First-principles data

a single Ru adatom on Cu(111) with Ir in a quarter of its top layer by transition-state theory on RPBE with r2SCAN+rVV10's prefactor (remark: not checked against measurements; the added element's arrangement is assumed; the prefactor is assumed, and may be tenfold off) -> single-path rate of place exchange between adatom and surface atom at 25 °C 0.0039 s⁻¹, single-path rate of place exchange between adatom and surface atom at 100 °C 3.5 s⁻¹, single-path rate of place exchange between adatom and surface atom at 250 °C 8100 s⁻¹, single-path rate of place exchange between adatom and surface atom at 400 °C 600000 s⁻¹